Compound	Space group	Case	Functional	Remark	Result
SiH₂N(CH₃)₂(ads) → N(CH₃)₂(ads) + SiH₂(ads) on HfSi(210) (Si termination, cell axes b < c < a)	-	-	r2SCAN+rVV10//rev-vdW-DF2	not checked against measurements	reaction energy (each species adsorbed separately) 0.54 eV
α-Al2O3	R-3c	interstitial In, in the lowest form on its migration path	r²SCAN	a rival form or path lies close; not checked against measurements	relaxation volume (charge +1, Fermi level at the valence band top) 28.7 Å³; relaxation volume (charge +1, Fermi level at the conduction band bottom) 36.6 Å³
wz-ZnO with a cation-site Mg concentration of 16.7%	-	(0001)-oriented film at -1% epitaxial strain, biaxial, one Zn₄₀Mg₈O₄₈ special quasirandom structure, uniform switching through the hexagonal layered (h-BN-type) phase	r2SCAN+rVV10	-	volume per cation site (at the transition state) 21.57 Å³; c/a ratio (at the transition state) 1.521; calculated band gap (at the transition state) 1.86 eV
Si (silicon)	-	scandium interstitial defect, q = 0, S = 3/2, approximately Td symmetry	r2SCAN on HSE06 geometries	the ground state is unsure; sensitive to the k-mesh	net spin on all the Sc atoms 0.62 electrons; net spin on all the Si atoms 2.38 electrons
the aqueous cleavage of the Si-O bond of SiF-O at a corner of the cage Si4O6, whose other corners bear H (a cluster model of SiO2) by acid hydrolysis with H3O⁺	-	3 further explicit waters, etchant at 1 mol/L, associative path	PBE0-D3(BJ)/SMD//B3LYP-D4	this method missed its lab check; probably too high, as the hydronium must stay beside the bond	Gibbs energy barrier at 25 °C (largest rise from the reactants or any minimum reached first) 66.4 kJ/mol; log10 of the Eyring rate per bond in s⁻¹ (25 °C, 1 mol/L of etchant) 1.2
clean Ir(111) surface after uptake of 7.9 Cl atoms/nm²	-	surface unit cell of 0.76 nm²	r2SCAN+rVV10	-	number of broken back bonds in the cell 0.0
adsorbate-free Rh (111) facet	-	Al atom (bonded to 3 C, and to 3 Rh of the surface) of intact adsorbed AlMe3, θ = 1.01 nm⁻²	r2SCAN+rVV10	-	shortest bond length Al-C 1.95 Å; longest bond length Al-C 2.30 Å; shortest bond length Al-Rh (to the surface) 2.46 Å; longest bond length Al-Rh (to the surface) 2.47 Å; height above the adsorbate-free surface's top heavy atom 2.0 Å
AlMe2(OiPr) adsorbed on Si0.5Ge0.5(100), with OH on each dimer's Si and H on its Ge, on alternate sides of the row	-	associative (non-dissociative) adsorption at 0.82 nm⁻²	r2SCAN+rVV10	one random arrangement of the alloy; at best metastable, as a reacted form is lower in r2SCAN+rVV10	net Bader charge on the adsorbate 0.02 e; vacuum level shift on adsorption -0.31 eV
gaseous B(vinyl)Cl2⁺	-	doublet, cation of: dichloro(vinyl)borane	ωB97X-D3(BJ)	-	B-C distance (center to ligand) 1.592 Å; shortest B-Cl distance (center to ligand) 1.692 Å; longest B-Cl distance (center to ligand) 1.722 Å; smallest C-B-Cl angle 107 degrees; largest C-B-Cl angle 124 degrees; Cl-B-Cl angle 129 degrees
wz-Al₀.₆₇Sc₀.₃₃N with a cation-site La concentration of 8.33%	-	fully relaxed, one Al₂₈Sc₁₆La₄N₄₈ SQS, lowest unconstrained polarization switching pathway found for 48 f.u.	r2SCAN+rVV10	-	volume per cation site (at the transition state) 24.84 Å³; c/a ratio (at the transition state) 1.536; calculated band gap (at the transition state) 2.76 eV
Si0.5Ge0.5(100)-(2×1), with one H on each dimer atom versus amorphous SiO2 with 4.1 OH per nm²	-	initial uptake of HfCl4 after the inhibitor (dimethylamino)trimethylsilane (100 Pa; a layer with a one-molecule gap in each cell wherever it stays), 10 Pa precursor partial pressure	transition-state theory on HSE06-D3(BJ)//r2SCAN+rVV10 (no better than guessing on published processes)	r2SCAN+rVV10 missed its lab check on sticking probabilities; first steps on ideal surfaces, not a film's selectivity; one patch of a glass that a learned potential made; the limits are for a further step that takes 1 s or no time; the slab has a lower form; this approach missed its lab check on selectivity; uptake on SiO2 may be too high	lower limit of log10 of the uptake rate on H-terminated SiGe over that on SiO2 (150 °C) -11.2; lower limit of log10 of the uptake rate on H-terminated SiGe over that on SiO2 (250 °C) -8.9; upper limit of log10 of the uptake rate on H-terminated SiGe over that on SiO2 (150 °C) -8.9; upper limit of log10 of the uptake rate on H-terminated SiGe over that on SiO2 (250 °C) -7.2
gas-phase dissociative electron attachment e⁻ + HfF(NMe2) → HfF + NMe2⁻	-	-	CCSD(T)//ωB97X-D3(BJ)	not checked against measurements	thermochemical threshold energy at 0 K 3.48 eV
(0001) surface of β-Si₃N₄ with NH₂ and NH coverages of 6.0 and 6.0 nm⁻²	-	Hf atom (in C6H19HfN4; bonded to 3 N, and to 2 N of the surface) of the adsorbed product of the step N-Hf(NEtMe)3* + N2H4 → N-Hf(NEtMe)2(NHNH2)* + HNEtMe (earlier: Hf(NEtMe)4 binds at N-H and loses NEtMe as HNEtMe), θ = 0.67 nm⁻²	r2SCAN ΔSCF on r2SCAN+rVV10 geometries	its lab check passed, but had no case like this; its calibration, in a metal, may not carry over; the product may have lower forms; less sure for a transition metal in a compound	core-level Hf 4f7/2 binding energy (from the vacuum level of the adsorbate-free surface, calibrated to one measured line) 19.17 eV
the gas-phase reaction CoCp(CO)2 + Si(OH)(NH2)3 → Co(OSi(NH2)3)(CO)2 + CpH	-	second reactant: a molecular model of a silanol on nitride; surface modeled: silicon nitride	r2SCAN-D4//ωB97X-D3(BJ)	not checked against measurements; another of the model's groups binds in the highest saddle, which may lie too low; part of the path wasn't followed, so the barrier may be higher	activation enthalpy at 298 K (from separated reactants, singlet path) 113.9 kJ/mol
N-for-O substitution at the (010)-plane 180° ferroelectric domain wall in o-phase (Pca2_1) HfO₂	-	DW type: tetragonal pattern conserved with no polar-layer offset, charge: -1, defect position in nonpolar parent cell: (0.25, 0.75, 0.25), site: 3-fold O, DW area per defect: 53 Å²	r2SCAN+rVV10	not checked against measurements; uncorrected for its images' field, which can attract the wall	size of its energy difference between the two domains 0.000 eV
monoclinic Hf₀.₅Zr₀.₅O₂ (P21/c) alloyed with Y and Ta at 6.25% and 6.25% of the metal sites, respectively	-	cell and ions relaxed to zero stress, single Hf₁₄Zr₁₄Y₂Ta₂O₆₄ SQS cell	HSE06 on r2SCAN+rVV10 geometries	not checked against measurements	calculated band gap (counting any defect levels) 5.14 eV
reaction of adsorbed Si₃H₈ with adsorbed Br to form adsorbed SiH₃SiH₂SiH₂ and adsorbed HBr on the Si-terminated (101̄2) facet of TaSi₂	-	-	harmonic transition-state theory on RPBE//rev-vdW-DF2	-	log10 of the forward rate constant in s⁻¹ (200 °C, per site at unit coverages) -0.7; log10 of the forward rate constant in s⁻¹ (300 °C, per site at unit coverages) 1.9; log10 of the forward rate constant in s⁻¹ (400 °C, per site at unit coverages) 3.8; log10 of the backward rate constant in s⁻¹ (300 °C, per site at unit coverages) 6.6
W2C	P-31m	Ru migration by the vacancy mechanism, on W's site, paired with a vacancy of W, rich limits set by the pure elements or spontaneous vacancies, ignoring other compounds	RPBE on r2SCAN geometries	the same calculation in r2SCAN missed its lab check; diffusion in real samples may be far faster	activation energy of diffusion with equilibrium vacancies (W-rich) 3.94 eV; activation energy of diffusion with equilibrium vacancies (C-rich) 3.89 eV
bare NiAl(110)	-	MoCl5 adsorbed on a full inhibitor layer of aniline (bound by aniline → C6H6N* + ½ H2; 4.3 per nm²), 0.92 nm² cell	transition-state theory on r2SCAN+rVV10	not checked against measurements; the adsorbed precursor is ionized, so this holds only at about one per cell; with estimated vibrations	Arrhenius activation energy of molecular desorption (400 °C) 0.91 eV; log10 of the prefactor of molecular desorption in s⁻¹ (400 °C) 16.8; log10 of the rate constant of molecular desorption in s⁻¹ (250 °C) 8.1; log10 of the rate constant of molecular desorption in s⁻¹ (400 °C) 10.0; log10 of the rate constant of molecular desorption in s⁻¹ (550 °C) 11.3
amorphous In-Ga-Zn oxide (In:Ga:Zn = 3:2:1)	-	O atom (bonded to 1 In, 2 Ga and 1 Zn; 1.85 Å from the defect) at interstitial H (charge -1; as a hydroxyl; nearest metals Zn at 2.3 Å, Ga at 2.5 Å, In at 2.7 Å, In at 2.7 Å and In at 2.7 Å)	LAK on r2SCAN geometries	such values missed their lab check; a learned potential made the glass; it may ionize in a larger cell; metals trap two of the electrons, and in HSE06 such forms are almost never as stable as charge +1; includes a lasting rearrangement of the glass; the sign means little, as η is near 1	quadrupole coupling C_Q of ¹⁷O -2.50 MHz
amorphous Ga-Zn mixed oxide with a molar Ga-to-Zn ratio of 5:1	-	Ga atom (with a share of the trapped electrons; neighbours O at 1.90, 1.90 and 1.96 Å; H at 1.86 Å; nearest metal Ga at 2.43 Å; 1.58 Å from the defect) at an O vacancy holding one H (charge -1; as H on metal; the missing O was bonded to 3 Ga; nearest metals Ga at 1.6 Å, Ga at 1.8 Å, Ga at 2.1 Å, Ga at 3.4 Å and Ga at 3.4 Å)	r²SCAN	such values missed their lab check; a learned potential made the glass; metals trap two of the electrons, and in HSE06 such forms are almost never as stable as charge +1	quadrupole coupling C_Q of ⁷¹Ga -20.1 MHz; field-gradient asymmetry η 0.15
wet-etch step in which aqueous HF₂⁻ breaks the Si-O bond of the SiO₂ cluster model Si(OH)₃-OSiH₃	-	1 further explicit water, etchant at 1 mol/L, associative path	r2SCAN-D4/SMD//B3LYP-D4	this method missed its lab check; the change with temperature is unreliable; with so few waters the separated reactants lie too high, so the etchant seems too reactive	log10 of the Eyring rate per bond in s⁻¹ (80 °C, 1 mol/L of etchant) 6.2
gas-phase dissociation Ga(iPr)2 → Ga(iPr) + iPr	-	-	r2SCAN-D4//ωB97X-D3(BJ)	not checked against measurements	bond dissociation energy at 0 K 1.08 eV
amorphous InGaZnO4	-	Zn atom (neighbours O at 1.90, 1.97 and 2.03 Å; H at 1.78 Å; nearest metal Zn at 3.01 Å; 1.78 Å from the defect) at an O vacancy holding two H (charge +2; as one H on metal and a hydroxyl; the missing O was bonded to 3 In and 1 Zn; nearest metals In at 1.8 Å, Zn at 2.0 Å, In at 2.4 Å, In at 2.6 Å and Ga at 3.5 Å)	LAK on r2SCAN geometries	such values missed their lab check; a learned potential made the glass; includes a lasting rearrangement of the glass	quadrupole coupling C_Q of ⁶⁷Zn -26.1 MHz; field-gradient asymmetry η 0.63